Calculated properties

Task: estimate the rev-vdW-DF2 result for WO2Cl2 (tungstyl chloride) (space group Pmc21) (remark: has imaginary modes).
Answer: d_min(Cl-O) 2.909 Å, d_min(Cl-W) 2.308 Å, minimum O-O distance 2.699 Å and d_min(O-W) 1.769 Å